CoSc7I12 (R-3) was studied in r2SCAN+rVV10, where its average net Bader charge per Co atom equals -2.85 e, its average net Bader charge per Sc atom equals 1.58 e and its average net Bader charge per I atom equals -0.68 e.
Within DFT (r2SCAN), ZrAgZn (C2/m) is found to have an average net Bader charge per Zr atom of 1.23 e, an average net Bader charge per Ag atom of -0.64 e and an average net Bader charge per Zn atom of -0.59 e.
MoN2F5 (Immm) was studied in r2SCAN+U+rVV10, where its average net Bader charge per Mo atom equals 3.00 e, its average net Bader charge per N atom equals 0.01 e and its average net Bader charge per F atom equals -0.60 e.
La2Ni4SnP3 (P-4m2) was studied in DFT (r2SCAN), where its average net Bader charge per La atom equals 1.54 e, its average net Bader charge per Ni atom equals -0.17 e, its average net Bader charge per Sn atom equals 0.24 e and its average net Bader charge per P atom equals -0.88 e.
Within r2SCAN+rVV10, C6H12Cl4Hg2N4 (Fddd) is found to have an average net Bader charge per Hg atom of 0.90 e, an average net Bader charge per C atom of 0.60 e, an average net Bader charge per N atom of -1.05 e, an average net Bader charge per H atom of 0.07 e and an average net Bader charge per Cl atom of -0.52 e.
Within r2SCAN+U+rVV10, K3CrBr6 (P21/c) is found to have an average net Bader charge per K atom of 0.85 e, an average net Bader charge per Cr atom of 1.52 e and an average net Bader charge per Br atom of -0.68 e.
Within DFT (r2SCAN), Ba2DyCu4O8 (Cmmm) is found to have an average net Bader charge per Ba atom of 1.57 e, an average net Bader charge per Dy atom of 2.20 e, an average net Bader charge per Cu atom of 1.11 e and an average net Bader charge per O atom of -1.22 e.
Within r2SCAN+rVV10, C14H19N7 (P-1) is found to have an average net Bader charge per C atom of 0.33 e, an average net Bader charge per H atom of 0.07 e and an average net Bader charge per N atom of -0.86 e.
Ti2V11 (R-3m) was studied in DFT (r2SCAN), where its average net Bader charge per Ti atom equals 0.88 e and its average net Bader charge per V atom equals -0.16 e.
Within DFT (r2SCAN), Y5Os2O12 (C2/m) is found to have an average net Bader charge per Y atom of 2.25 e, an average net Bader charge per Os atom of 2.08 e and an average net Bader charge per O atom of -1.28 e.
Ca2LuNbO6 (P21/c) was studied in DFT (r2SCAN), where its average net Bader charge per Ca atom equals 1.60 e, its average net Bader charge per Lu atom equals 2.18 e, its average net Bader charge per Nb atom equals 2.87 e and its average net Bader charge per O atom equals -1.38 e.
Within r2SCAN+rVV10, TaIrTe4 (Cm) is found to have an average net Bader charge per Ir atom of -0.51 e, an average net Bader charge per Ta atom of 1.42 e and an average net Bader charge per Te atom of -0.23 e.
Within r2SCAN+rVV10, C12H8Br2N2O2Ru (Pc) is found to have an average net Bader charge per N atom of -1.31 e, an average net Bader charge per H atom of 0.10 e, an average net Bader charge per Ru atom of 1.11 e, an average net Bader charge per C atom of 0.34 e, an average net Bader charge per O atom of -1.20 e and an average net Bader charge per Br atom of -0.50 e.
Y3Co2Cu (P4/mmm) was studied in DFT (r2SCAN), where its average net Bader charge per Y atom equals 1.44 e, its average net Bader charge per Co atom equals -1.49 e and its average net Bader charge per Cu atom equals -1.34 e.
Within DFT (r2SCAN), Ru5Pt (Amm2) is found to have an average net Bader charge per Ru atom of 0.09 e and an average net Bader charge per Pt atom of -0.46 e.
NiBiAs (Pmn21) was studied in DFT (r2SCAN), where its average net Bader charge per Ni atom equals -0.07 e, its average net Bader charge per Bi atom equals 0.37 e and its average net Bader charge per As atom equals -0.30 e.
Within DFT (r2SCAN), Ba3Sn5 (Fdd2) is found to have an average net Bader charge per Ba atom of 1.26 e and an average net Bader charge per Sn atom of -0.76 e.
Within DFT (r2SCAN), LaIr2GeP (P4/nmm) is found to have an average net Bader charge per La atom of 1.60 e, an average net Bader charge per Ir atom of -0.82 e, an average net Bader charge per Ge atom of 0.26 e and an average net Bader charge per P atom of -0.23 e.
Cs2PoF6 (P-3m1) was studied in DFT (r2SCAN), where its average net Bader charge per Cs atom equals 0.93 e, its average net Bader charge per Po atom equals 2.75 e and its average net Bader charge per F atom equals -0.77 e.
VCoRhCu (F-43m) was studied in DFT (r2SCAN), where its average net Bader charge per V atom equals 1.17 e, its average net Bader charge per Co atom equals -0.18 e, its average net Bader charge per Rh atom equals -0.91 e and its average net Bader charge per Cu atom equals -0.08 e.
La4Ni6Al23 (C2/m) was studied in DFT (r2SCAN), where its average net Bader charge per La atom equals 1.15 e, its average net Bader charge per Ni atom equals -3.45 e and its average net Bader charge per Al atom equals 0.70 e.
τ-boride Co21Al2B6 was studied in DFT (r2SCAN), where its average net Bader charge per Co atom equals -0.05 e, its average net Bader charge per Al atom equals 1.99 e and its average net Bader charge per B atom equals -0.48 e.
C8H24As6BiN2RbS12 (R-3) was studied in r2SCAN+rVV10, where its average net Bader charge per Rb atom equals 0.85 e, its average net Bader charge per Bi atom equals 1.39 e, its average net Bader charge per C atom equals 0.22 e, its average net Bader charge per As atom equals 0.86 e, its average net Bader charge per N atom equals -1.06 e and its average net Bader charge per H atom equals 0.08 e.
MgPd2Au (P4/mmm) was studied in DFT (r2SCAN), where its average net Bader charge per Mg atom equals 1.63 e, its average net Bader charge per Pd atom equals -0.49 e and its average net Bader charge per Au atom equals -0.65 e.
Within DFT (r2SCAN), NiP4 (C2/m) is found to have an average net Bader charge per Ni atom of 0.27 e and an average net Bader charge per P atom of -0.07 e.
C11H12ClO4P (P-1) was studied in r2SCAN+rVV10, where its average net Bader charge per C atom equals 0.11 e, its average net Bader charge per H atom equals 0.08 e, its average net Bader charge per P atom equals 3.57 e, its average net Bader charge per O atom equals -1.35 e and its average net Bader charge per Cl atom equals -0.24 e.
Within DFT (r2SCAN), La2AuGe3 (Fmmm) is found to have an average net Bader charge per La atom of 1.52 e, an average net Bader charge per Au atom of -1.15 e and an average net Bader charge per Ge atom of -0.63 e.
Sr3Zn8In3 (Immm) was studied in DFT (r2SCAN), where its average net Bader charge per Sr atom equals 1.34 e, its average net Bader charge per Zn atom equals -0.38 e and its average net Bader charge per In atom equals -0.32 e.
Within DFT (r2SCAN), Ni4CuAl2 (P21/m) is found to have an average net Bader charge per Ni atom of -0.83 e, an average net Bader charge per Cu atom of -0.50 e and an average net Bader charge per Al atom of 1.91 e.
Ba5Sr3 (Pmm2) was studied in DFT (r2SCAN), where its average net Bader charge per Ba atom equals 0.17 e and its average net Bader charge per Sr atom equals -0.10 e.
Within r2SCAN+rVV10, C18H19BrO2 (P21) is found to have an average net Bader charge per C atom of 0.10 e, an average net Bader charge per H atom of 0.04 e, an average net Bader charge per O atom of -1.19 e and an average net Bader charge per Br atom of -0.16 e.
Within DFT (r2SCAN), Zr3FeAl3Sn2 (P-62m) is found to have an average net Bader charge per Zr atom of 1.29 e, an average net Bader charge per Fe atom of -2.86 e, an average net Bader charge per Al atom of 0.99 e and an average net Bader charge per Sn atom of -1.99 e.